Calculations on one Ne atom in amorphous AlN (at one cell's lowest site, centred 1.57 Å from the nearest atom of the undisturbed glass, closest contact Ne to Al 2.26 Å) with PBE0-D3(BJ) on r2SCAN+rVV10 geometries (remark: not checked against measurements; a learned potential made the glass; bonds of the glass change; counted from a lower form of the glass) yield a solution energy (from the free gas, negative if bound) of 1.33 eV.
With PBEsol on r2SCAN geometries, we obtain for a substitutional Au impurity at the Ni site in NiSi (Pnma) (rich limits set by the pure elements or spontaneous vacancies, ignoring other compounds) (remark: not checked against measurements) a solution energy (Ni-rich, Au from bulk Au) of 1.76 eV and a solution energy (Si-rich, Au from bulk Au) of 0.58 eV.
With PBEsol on r2SCAN geometries, we obtain for interstitial Co in MoP (P-6m2) (remark: not checked against measurements) a solution energy (against bulk Co) of 2.27 eV.
Calculations on interstitial Mo in amorphous Ni60Nb40 (relaxed from the largest voids, mean over sites) with RPBE on r2SCAN geometries (remark: not checked against measurements; a learned potential made the glass) yield a solution energy (against bulk Mo) of 0.77 eV.
With r2SCAN+rVV10, we obtain for one triplet O2 molecule in amorphous SiO2 (at one cell's lowest site, centred 3.18 Å from the nearest atom of the undisturbed glass, closest contact O to O 3.11 Å) (remark: not checked against measurements; a learned potential made the glass; the search can miss sites where the gas takes an electron or reacts) a solution energy (from the free gas, negative if bound) of -0.33 eV and a zero-point correction to the solution energy of 0.02 eV.
Calculations on one CO molecule in hydrogenated amorphous silicon carbon nitride (SiCN:H) with 21 at.% H (model composition Si46N32C26H28) (at one cell's lowest site, centred 2.15 Å from the nearest atom of the undisturbed glass, closest contact O to H 2.08 Å) with r2SCAN on r2SCAN+rVV10 geometries (remark: not checked against measurements; the glass is a bond-switching model; for the intact gas, which may also react with the glass) yield a solution energy (from the free gas, negative if bound) of 0.41 eV.
With HSE06 on r2SCAN geometries, we obtain for one excess Ge atom in hydrogenated a-SiCN at 39 at.% H (charge +1, Fermi level at mid-gap, mean over cells' lowest sites) (remark: not checked against measurements; the glass is a bond-switching model) a solution energy (against a free Ge atom) of -1.21 eV.
Calculations on one H2O molecule in amorphous SiOCN with 11% H (modelled as Si40O40N18C10H14) (at one cell's lowest site, centred 1.99 Å from the nearest atom of the undisturbed glass, closest contact H to N 1.83 Å) with PBE0-D3(BJ) on r2SCAN+rVV10 geometries (remark: not checked against measurements; the glass is a bond-switching model; for the intact gas, which may also react with the glass) yield a solution energy (from the free gas, negative if bound) of -0.74 eV.
Calculations on one triplet O2 molecule in fluorosilicate glass (SiOF) with 7% F (modelled as Si36F8O68) (at one cell's lowest site, centred 3.2 Å from the nearest atom of the undisturbed glass, closest contact O to F 3.14 Å) with PBE0-D3(BJ) on r2SCAN+rVV10 geometries (remark: not checked against measurements; the glass is a bond-switching model; the search can miss sites where the gas takes an electron or reacts) yield a solution energy (from the free gas, negative if bound) of -0.21 eV.
Calculations on vacancy-trapped oxygen in Ta (Im-3m) (O next to 5 Ta, including the vacancy's formation, O taken from H2O with release of H2) with RPBE on rescaled r2SCAN geometries (remark: not checked against measurements) yield a solution energy (without zero-point energy) of 1.05 eV and a solution energy (with zero-point energy from r2SCAN) of 0.84 eV.
Calculations on one Cl atom captured by the Ru monovacancy in RuAl (Pm-3m) (Cl next to 8 Al and 3 Ru, including the vacancy's formation, Cl taken from Cl2 gas, removed Ru referred to the pure element) with r2SCAN (remark: not checked against measurements) yield a solution energy (without zero-point energy) of 2.90 eV and a solution energy (with zero-point energy) of 2.91 eV.
With optB86b-vdW on r2SCAN geometries, we obtain for a substitutional Ni impurity at the N site in Ta4N3 (I4/mmm) (an ordered alloy, the lowest of the inequivalent sites) (remark: not checked against measurements) a solution energy (against bulk Ni and N2) of 4.79 eV.
Calculations on a substitutional Si impurity at the C site in WC (P-6m2) with PBEsol on r2SCAN geometries (remark: not checked against measurements) yield a solution energy (against bulk Si and diamond) of 3.45 eV.
With PBEsol on r2SCAN geometries, we obtain for a substitutional Ru impurity at the vanadium site in V2N (P-31m) (remark: not checked against measurements) a solution energy (against bulk Ru and bulk V) of 2.06 eV.
Calculations on interstitial In in amorphous Al2O3 (charge +3, Fermi level at mid-gap, mean over cells' lowest sites) with HSE06 on r2SCAN geometries (remark: not checked against measurements; a learned potential made the glass) yield a solution energy (against a free In atom) of -0.67 eV.
Calculations on Ga on Ti's site in TiSi2 (Fddd) (rich limits set by the pure elements or spontaneous vacancies, ignoring other compounds) with RPBE on r2SCAN geometries (remark: not checked against measurements) yield a solution energy (Ti-rich, Ga from bulk Ga) of 3.77 eV and a solution energy (Si-rich, Ga from bulk Ga) of 2.22 eV.